First-principles data

Crystal, Symmetry, Case, Method, Remark, ΔE_sub [eV]
defect stannite zinc gallium selenide, I-42m, "germanium atom occupying a gallium lattice site (Ge_Ga), on 1 of 10 sublattice sites", PBEsol, -, 1.60
Ti2Pd9Al, P4/mmm, "Pb substituting for Al, 1 in 4", PET-OMat-S (machine-learned potential), -, 1.62
4H-germanium, -, "substitutional palladium (Pd_Ge) (site 2 of 2), on 1 of 32 sublattice sites", TM, doubtful: it includes the strain energy of another functional's geometry, 0.80
fcc nickel, -, "substitutional rhodium (Rh_Ni), on 1 of 27 sublattice sites", PBEsol, -, 0.19
AgH4WNS4, I-4, "silicon atom occupying a nitrogen lattice site (Si_N), on 1 of 4 sublattice sites", N12, doubtful: it includes the strain energy of another functional's geometry, 3.93
Mg2CrRh5B2, P4/mbm, "Ga substituting for B, 1 in 8", WC, not the ground state; doubtful: it includes the strain energy of another functional's geometry, 1.70
Sb2AsS2, C2/m, "niobium atom occupying an antimony lattice site (Nb_Sb) (3-fold site), on 1 of 12 sublattice sites", HSE06+D3(BJ), -, 0.48
ZnCa3O, R-3m, "nitrogen atom occupying an oxygen lattice site (N_O), on 1 of 7 sublattice sites", SevenNet-l3i5 (machine-learned potential), -, 3.16
LiLa2FeO6, R-3, "Br substituting for Fe, 1 in 4", r²SCAN+rVV10, not the ground state, 6.91
titanium (Ti), C2/m, "substitutional tantalum (Ta_Ti) (site 1 of 2), on 1 of 36 sublattice sites", r²SCAN, -, 0.21
potassium trifluorostannate(II) (KSnF3), P2_1/m, "strontium atom occupying a potassium lattice site (Sr_K), on 1 of 6 sublattice sites", HSE06, -, -0.66
ZnBeSe2, Pna2_1, "chlorine atom occupying a selenium lattice site (Cl_Se) (site 1 of 2), on 1 of 16 sublattice sites", PET-OMat-S (machine-learned potential), -, 0.59
Ga4PtIr3Sr2, P-4m2, "lithium atom occupying a gallium lattice site (Li_Ga) (site 1 of 3), on 1 of 16 sublattice sites", BEEF-vdW, doubtful: it includes the strain energy of another functional's geometry, 0.81
RhIrY2, P4/mmm, "gold atom occupying a rhodium lattice site (Au_Rh), on 1 of 8 sublattice sites", r²SCAN+rVV10, -, -0.02
CdPSe2S, -, "antimony atom occupying a selenium lattice site (Sb_Se) in a sheet, on 1 of 12 sublattice sites", LDA, doubtful, 1.45
TaIr, Pmma, "W substituting for Ta (site 1 of 2), 1 in 12", HSE06, -, 0.73